Simulation summary

Calculations on a single As vacancy near where Al2O3 meets the Ga-terminated (001) face of GaAs (1.7 Å deep in GaAs, measured from interface 1 (upper cation-terminated (001) face of GaAs against Al2O3), 4 Ga neighbours) with HSE06 hybrid DFT (remark: one site in one model; a metastable level; the defect moves or rebonds away from this site; includes a wider rearrangement of the stack; a lower state of another sort isn't counted; not converged with the cell's size; this method missed its lab check) yield a vertical level above valence band of GaAs (charge 0 to +1) of 0.56 eV, a relaxation energy after the vertical transition (charge 0 to +1) of 0.35 eV and a mass-weighted displacement ΔQ between the charge states (+1/0) of 4.3 amu^½ Å.